Computed values

compound; symmetry; functional; result
orthorhombic Ta₃Rh₄Pd; #51; r2SCAN meta-GGA; "bare Drude plasma energy 3.00 eV; unscreened plasma energy (minimum over polarisation directions) 2.59 eV; energy of the lowest-lying plasmon 10.19 eV; solar absorptance at zero transmittance 38 %; daylight transmittance of a 10 nm film 15 %; width of the energy range where the principal components of Re ε differ in sign 0.00 eV"
tetragonal Ba₂CaAu₄Sn₃; #115; r2SCAN meta-GGA; "bare Drude plasma energy 3.54 eV; unscreened plasma energy (minimum over polarisation directions) 2.97 eV; energy of the lowest-lying plasmon 10.75 eV; solar absorptance at zero transmittance 45 %; daylight transmittance of a 10 nm film 27 %; width of the energy range where the principal components of Re ε differ in sign 0.00 eV"
tetragonal ZrFePt₂; #123; r2SCAN meta-GGA; "bare Drude plasma energy 4.12 eV; unscreened plasma energy (minimum over polarisation directions) 3.86 eV; energy of the lowest-lying plasmon 13.88 eV; solar absorptance at zero transmittance 44 %; daylight transmittance of a 10 nm film 14 %; width of the energy range where the principal components of Re ε differ in sign 0.00 eV"
orthorhombic CaZn₂Al₄; #65; r2SCAN meta-GGA; "bare Drude plasma energy 6.38 eV; unscreened plasma energy (minimum over polarisation directions) 4.55 eV; energy of the lowest-lying plasmon 13.77 eV; −ε1/ε2 at 633 nm 0.45; solar absorptance at zero transmittance 27 %; daylight transmittance of a 10 nm film 12 %"
ScIn2F6; P-1; r2SCAN meta-GGA; "bare Drude plasma energy 2.93 eV; unscreened plasma energy (minimum over polarisation directions) 0.26 eV; energy of the lowest-lying plasmon 3.07 eV; onset of interband transitions 7.75 eV; transparency bandwidth above the plasmon resonance 4.68 eV; solar absorptance at zero transmittance 66 %"
monoclinic PtCuAu₃; #15; r2SCAN meta-GGA; "bare Drude plasma energy 6.57 eV; unscreened plasma energy (minimum over polarisation directions) 6.35 eV; −ε1/ε2 at 633 nm 0.52; solar absorptance at zero transmittance 32 %; daylight transmittance of a 10 nm film 30 %; width of the energy range where the principal components of Re ε differ in sign 0.00 eV"
LaMg2Zn4; I4/mmm; r2SCAN meta-GGA; "bare Drude plasma energy 4.30 eV; unscreened plasma energy (minimum over polarisation directions) 3.97 eV; energy of the lowest-lying plasmon 11.76 eV; −ε1/ε2 at 633 nm 0.55; solar absorptance at zero transmittance 30 %; daylight transmittance of a 10 nm film 14 %"
Sc4NiIr2; R-3m; r2SCAN meta-GGA; "bare Drude plasma energy 4.11 eV; energy of the lowest-lying plasmon 11.83 eV; −ε1/ε2 at 633 nm 0.24; solar absorptance at zero transmittance 47 %; daylight transmittance of a 10 nm film 35 %; width of the energy range where the principal components of Re ε differ in sign 0.00 eV"
tetragonal Ti₂Pt₂Zn; #127; r2SCAN meta-GGA; "bare Drude plasma energy 3.86 eV; unscreened plasma energy (minimum over polarisation directions) 2.64 eV; energy of the lowest-lying plasmon 12.78 eV; −ε1/ε2 at 633 nm 0.15; solar absorptance at zero transmittance 40 %; daylight transmittance of a 10 nm film 20 %"
orthorhombic LaRhAl₄; #51; r2SCAN meta-GGA; "bare Drude plasma energy 2.20 eV; unscreened plasma energy (minimum over polarisation directions) 2.11 eV; energy of the lowest-lying plasmon 14.44 eV; solar absorptance at zero transmittance 43 %; daylight transmittance of a 10 nm film 16 %; width of the energy range where the principal components of Re ε differ in sign 0.00 eV"
orthorhombic Nb₃Mo₂Ru; #65; r2SCAN meta-GGA; "bare Drude plasma energy 5.31 eV; unscreened plasma energy (minimum over polarisation directions) 5.25 eV; energy of the lowest-lying plasmon 10.82 eV; −ε1/ε2 at 633 nm 0.19; solar absorptance at zero transmittance 35 %; daylight transmittance of a 10 nm film 14 %"
KLi6ZrO6; R-3m; r2SCAN meta-GGA; "bare Drude plasma energy 1.60 eV; unscreened plasma energy (minimum over polarisation directions) 1.46 eV; energy of the lowest-lying plasmon 1.69 eV; transparency bandwidth above the plasmon resonance 4.63 eV; solar absorptance at zero transmittance 76 %; daylight transmittance of a 10 nm film 95 %"
PdPtCuAu; P4mm; r2SCAN meta-GGA; "bare Drude plasma energy 6.10 eV; unscreened plasma energy (minimum over polarisation directions) 5.37 eV; energy of the lowest-lying plasmon 23.82 eV; −ε1/ε2 at 633 nm 0.62; solar absorptance at zero transmittance 30 %; daylight transmittance of a 10 nm film 26 %"
tetragonal SrAuAl; #129; r2SCAN meta-GGA; "bare Drude plasma energy 4.97 eV; unscreened plasma energy (minimum over polarisation directions) 1.96 eV; energy of the lowest-lying plasmon 8.74 eV; solar absorptance at zero transmittance 39 %; daylight transmittance of a 10 nm film 23 %; width of the energy range where the principal components of Re ε differ in sign 0.33 eV"
YScSn; P4/nmm; r2SCAN meta-GGA; "bare Drude plasma energy 2.21 eV; unscreened plasma energy (minimum over polarisation directions) 2.02 eV; energy of the lowest-lying plasmon 13.57 eV; solar absorptance at zero transmittance 53 %; daylight transmittance of a 10 nm film 27 %; width of the energy range where the principal components of Re ε differ in sign 0.00 eV"
tetragonal Sr₂Cu₄Zn₃Ga; #115; r2SCAN meta-GGA; "bare Drude plasma energy 4.92 eV; unscreened plasma energy (minimum over polarisation directions) 3.93 eV; energy of the lowest-lying plasmon 11.22 eV; −ε1/ε2 at 633 nm 1.3; solar absorptance at zero transmittance 25 %; daylight transmittance of a 10 nm film 31 %"
monoclinic ZrTaSe₄; #10; r²SCAN+rVV10; "bare Drude plasma energy 3.40 eV; unscreened plasma energy (minimum over polarisation directions) 1.12 eV; energy of the lowest-lying plasmon 19.86 eV; solar absorptance at zero transmittance 61 %; daylight transmittance of a 10 nm film 48 %; width of the energy range where the principal components of Re ε differ in sign 0.50 eV"
tetragonal La₂Pd₃ZnAl₄; #115; r2SCAN meta-GGA; "bare Drude plasma energy 4.14 eV; unscreened plasma energy (minimum over polarisation directions) 3.19 eV; energy of the lowest-lying plasmon 12.58 eV; −ε1/ε2 at 633 nm 0.57; solar absorptance at zero transmittance 36 %; daylight transmittance of a 10 nm film 34 %"
monoclinic La₅Ga₄; #12; r2SCAN meta-GGA; "bare Drude plasma energy 1.96 eV; unscreened plasma energy (minimum over polarisation directions) 1.53 eV; energy of the lowest-lying plasmon 12.23 eV; −ε1/ε2 at 633 nm 0.15; solar absorptance at zero transmittance 41 %; daylight transmittance of a 10 nm film 23 %"
RuRhGaSn; F-43m; r2SCAN meta-GGA; "bare Drude plasma energy 4.34 eV; energy of the lowest-lying plasmon 18.13 eV; solar absorptance at zero transmittance 46 %; daylight transmittance of a 10 nm film 21 %; mean imaginary part of the interband dielectric function from 800 to 2500 nm 26"
orthorhombic YScPdPt; #38; r2SCAN meta-GGA; "bare Drude plasma energy 4.29 eV; unscreened plasma energy (minimum over polarisation directions) 3.24 eV; energy of the lowest-lying plasmon 11.71 eV; −ε1/ε2 at 633 nm 0.06; solar absorptance at zero transmittance 44 %; daylight transmittance of a 10 nm film 30 %"
orthorhombic YHf₄N₆; #63; r2SCAN meta-GGA; "bare Drude plasma energy 3.01 eV; unscreened plasma energy (minimum over polarisation directions) 1.57 eV; energy of the lowest-lying plasmon 1.57 eV; onset of interband transitions 0.58 eV; transparency bandwidth above the plasmon resonance 0.17 eV; solar absorptance at zero transmittance 65 %"
orthorhombic Mg₃Zr₂Ti₂; #65; r2SCAN meta-GGA; "bare Drude plasma energy 3.24 eV; unscreened plasma energy (minimum over polarisation directions) 2.24 eV; energy of the lowest-lying plasmon 12.10 eV; −ε1/ε2 at 633 nm 0.33; solar absorptance at zero transmittance 33 %; daylight transmittance of a 10 nm film 14 %"
orthorhombic IrGa₂; #62; r2SCAN meta-GGA; "bare Drude plasma energy 4.67 eV; unscreened plasma energy (minimum over polarisation directions) 3.16 eV; energy of the lowest-lying plasmon 17.71 eV; solar absorptance at zero transmittance 52 %; daylight transmittance of a 10 nm film 27 %; width of the energy range where the principal components of Re ε differ in sign 0.28 eV"